DFT results

crystal & symmetry & system & theory & remark & result \\
\hline
beta-Si3N4 & P63/m & C on N's site next to Ge on Si's site, charge 0, spin 1/2, on the N site with 3 Si at a mean 1.73 Å, about Cs symmetry, nucleus: N with 3 Si at 1.73 Å, 2.88 Å from the atom with the most spin, mean of 2 alike & hybrid DFT (HSE06) & - & ¹⁴N Fermi contact hyperfine constant 2.32 MHz; axial part b of the ¹⁴N hyperfine interaction (A∥ = a$_{iso}$ + 2b) 0.83 MHz; ¹⁴N nuclear quadrupole coupling constant -2.28 MHz; nuclear quadrupole coupling asymmetry η 0.11; integrated spin magnetization in the atom's Voronoi volume 0.012 electrons; s-projected spin magnetization within the atom's PAW sphere 0.001 electrons \\
Si2N2O & Cmc21 & F on O's site next to a vacancy of Si, charge -2, spin 1/2, about C1 symmetry, nucleus: N with 2 Si at 1.62 to 1.63 Å, 3.0 Å from the atom with the most spin & DD-PBE0 on HSE06 geometries & - & ¹⁴N Fermi contact hyperfine constant 16.1 MHz; axial part b of the ¹⁴N hyperfine interaction (A∥ = a$_{iso}$ + 2b) 2.60 MHz; ¹⁴N nuclear quadrupole coupling constant -1.14 MHz; integrated spin magnetization in the atom's Voronoi volume 0.051 electrons \\
gallium(III) nitride & - & vacancy–F complex ($\mathrm{V_{Ga}}$–$\mathrm{F_{N}}$), charge +1, spin 1, about Cs symmetry, nucleus: N with 3 Ga at 1.87 to 1.88 Å, 3.41 Å from the atom with the most spin & PBEsol on HSE06 geometries & the ground state is unsure & ¹⁴N Fermi contact hyperfine constant 12.8 MHz; axial part b of the ¹⁴N hyperfine interaction (A∥ = a$_{iso}$ + 2b) 6.52 MHz; ¹⁴N nuclear quadrupole coupling constant 0.41 MHz; integrated spin magnetization in the atom's Voronoi volume 0.294 electrons \\
aluminum nitride & - & vacancy–O complex ($\mathrm{V_{Al}}$–$\mathrm{O_{N}}$), charge -1, spin 1/2, about C1 symmetry, nucleus: N with 4 Al at 1.89 to 1.90 Å, 2.9 Å from the atom with the most spin & DD-PBE0 on HSE06 geometries & - & ¹⁴N Fermi contact hyperfine constant 3.58 MHz; axial part b of the ¹⁴N hyperfine interaction (A∥ = a$_{iso}$ + 2b) 2.39 MHz; ¹⁴N nuclear quadrupole coupling constant -0.06 MHz; integrated spin magnetization in the atom's Voronoi volume 0.040 electrons \\
h-boron nitride & - & N vacancy ($\mathrm{V_{N}}$), at the measured lattice, charge 0, spin 1/2, about Cs symmetry, nucleus: N with 3 B at 1.43 to 1.46 Å, 3.78 Å from the atom with the most spin, mean of 2 alike & DD-PBE0 on HSE06 geometries & - & ¹⁴N Fermi contact hyperfine constant 3.39 MHz; axial part b of the ¹⁴N hyperfine interaction (A∥ = a$_{iso}$ + 2b) 0.85 MHz; ¹⁴N nuclear quadrupole coupling constant 0.59 MHz; integrated spin magnetization in the atom's Voronoi volume 0.012 electrons \\